With LAK with a full core hole on r²SCAN geometries, we obtain for an O atom (of a hydroxyl; neighbours Ga at 2.04 Å (which has 5 O), Zn at 2.16 Å (5 O), In at 2.18 Å (6 O); H at 1.001 Å; 1.0 Å from the defect) at interstitial H (charge +1; as a hydroxyl; nearest metals Zn at 2.3 Å, Ga at 2.4 Å, Zn at 2.4 Å, In at 2.6 Å and Zn at 2.7 Å) in amorphous InGaZnO4 (cooled at 3 K/ps) (1 eV broadening, energy scale calibrated to ZnO's measured peak) (remark: not checked against measurements; a learned potential made the glass) an O K-edge peak absorption cross section (single peak) of 1.23 Mb.
With LAK with a full core hole on r²SCAN geometries, we obtain for an O atom (neighbours Ga at 1.87 Å (which has 4 O), Zn at 1.97 Å (4 O), Zn at 2.05 Å (4 O), Zn at 2.07 Å (4 O)) in amorphous Ga-Zn oxide (Ga:Zn = 1:1) (defect-free, quenched sample 7, 1 eV broadening, energy scale calibrated to ZnO's measured peak) (remark: not checked against measurements; a learned potential made the glass) an O K-edge peak absorption cross section (single peak) of 1.23 Mb.
With r²SCAN with half a core hole, we obtain for an O atom (of a hydroxyl; neighbours Ga at 1.91 Å (which has 4 O), Ga at 1.95 Å (5 O); H at 1.016 Å; 1.02 Å from the defect) at interstitial H (charge +1; as a hydroxyl; nearest metals Ga at 2.3 Å, Ga at 2.5 Å, In at 2.7 Å, In at 3.1 Å and In at 3.3 Å) in a-InGaO (In:Ga = 2:1) (1 eV broadening, energies calibrated against the measured ZnO peak) (remark: not checked against measurements; a learned potential made the glass; includes a lasting rearrangement of the glass) an O K-edge XAS peak cross-section (1st of 2 peaks) of 0.74 Mb and an O K-edge XANES peak height (absolute cross section, 2nd of 2 peaks) of 1.29 Mb.
Calculations on an O atom (neighbours In at 2.06 Å (which has 4 O), In at 2.10 Å (5 O), In at 2.21 Å (6 O); 2.65 Å from the defect) at an O vacancy (charge +2; the missing O was bonded to 3 In; nearest metals In at 2.1 Å, In at 2.2 Å, In at 2.5 Å, In at 3.4 Å and In at 3.8 Å) in amorphous In₂O₃ (1 eV broadening, energies calibrated against the measured ZnO peak) with LAK with a full core hole on r²SCAN geometries (remark: not checked against measurements; a learned potential made the glass) yield an O K-edge XAS peak cross-section (1st of 2 peaks) of 0.92 Mb and an O K-edge XANES peak height (absolute cross section, 2nd of 2 peaks) of 0.56 Mb.